DFT results

At the PBE0-D3(BJ)//ωB97X-D3(BJ) level, the reactant complex of the gas-phase protolysis WHCp2Cl + HCl → WCp2Cl2 + H2 (calculated as a singlet) (remark: not checked against measurements) shows a relative enthalpy at 298 K (vs. separated reactants) of -37.3 kJ/mol.
At the r2SCAN-D4//ωB97X-D3(BJ) level, the exit-channel complex of the gas-phase Sn(CH3)4 + AlCl3 → Sn(CH3)3Cl + Al(CH3)Cl2 ligand exchange (calculated as a singlet) (remark: not checked against measurements) shows a relative enthalpy at 298 K (vs. separated reactants) of -68.8 kJ/mol.
At the PW6B95-D3(BJ)//ωB97X-D3(BJ) level, the pre-reaction complex of the gas-phase protolysis ZrF4 + CH3CH(CH3)OH → Zr(CH3CH(CH3)O)F3 + HF (calculated as a singlet) (remark: not checked against measurements) shows a relative enthalpy at 298 K (vs. separated reactants) of -86.0 kJ/mol.
According to ωB97M-V//ωB97X-D3(BJ), a protonolysis intermediate (PtF6 + HBr → PtBrF5 + HF, gas phase) (triplet, whose only reacting bonds are the old Pt-F and the new H-F) (remark: not checked against measurements; strong spin-orbit coupling is left out) has a relative enthalpy at 298 K (vs. separated reactants) of -170.7 kJ/mol.
At the ωB97M-V//ωB97X-D3(BJ) level, an intermediate of the gas-phase ligand exchange Mo((CH3)3CN)2(N(CH3)2)2 + BH3 → MoH((CH3)3CN)2(N(CH3)2) + BH2N(CH3)2 (in the singlet state, with the new bonds and those yet to be cleaved) (remark: not checked against measurements) shows a relative enthalpy at 298 K (vs. separated reactants) of -163.7 kJ/mol.
At the r2SCAN-D4//ωB97X-D3(BJ) level, the pre-reactive complex in the gas-phase insertion reaction of SiH3N(CH3)2 with GeH2 to give CH3N(CH3)SiH2GeH3 (calculated as a singlet) (remark: not checked against measurements) shows a relative enthalpy at 298 K (vs. separated reactants) of -115.0 kJ/mol.
At the ωB97M-V//ωB97X-D3(BJ) level, the reactant complex of the gas-phase abstraction Ru(cod)(CO)3 + O → Ru(cyclo[CH2CH2CHCHCH2CHCHCH])(CO)3 + OH (triplet; cod: 1,5-cyclooctadiene) (remark: not checked against measurements) shows a relative enthalpy at 298 K (vs. separated reactants) of -113.5 kJ/mol.
At the r2SCAN-D4//ωB97X-D3(BJ) level, an intermediate of the gas-phase protolysis TaI5 + (CH3)2NNH2 → Ta(CH3N(CH3)NH)I4 + HI (S = 0, reacting bonds present: only the original H-N and the newly formed Ta-N) (remark: not checked against measurements) shows a relative enthalpy at 298 K (vs. separated reactants) of -43.1 kJ/mol.
According to PBE0-D3(BJ)//ωB97X-D3(BJ), the product complex of the gas-phase protolysis Sc(MeCp)3 + CH3OH → Sc(CH3O)(MeCp)2 + MeCpH (singlet; MeCpH: 1-methylcyclopentadiene) (remark: not checked against measurements) has a relative enthalpy at 298 K (vs. separated reactants) of -87.7 kJ/mol.
According to PW6B95-D3(BJ)//ωB97X-D3(BJ), an intermediate of the gas-phase oxidative addition RhCl3 + N2H4 → Rh(NH2)2Cl3 (singlet, with both the old and the new bonds) (remark: not checked against measurements; a ground state's spin is unsure) has a relative enthalpy at 298 K (vs. separated reactants) of -182.8 kJ/mol.
According to PBE0-D3(BJ)//ωB97X-D3(BJ), an intermediate of the gas-phase ligand exchange Nb(CH3O)5 + SiH3N(CH3)2 → Nb(N(CH3)2)(CH3O)4 + SiH3OCH3 (singlet, with both the old and the new bonds) (remark: not checked against measurements) has a relative enthalpy at 298 K (vs. separated reactants) of -55.6 kJ/mol.
According to PW6B95-D3(BJ)//ωB97X-D3(BJ), the reactant complex of the gas-phase abstraction Cu(iPr-amd) + O → Cu(CH3CH(CH2)NC(CH3)NCH(CH3)CH3) + OH (triplet; iPr-amd: N,N'-diisopropylacetamidinate) (remark: not checked against measurements) has a relative enthalpy at 298 K (vs. separated reactants) of -256.9 kJ/mol.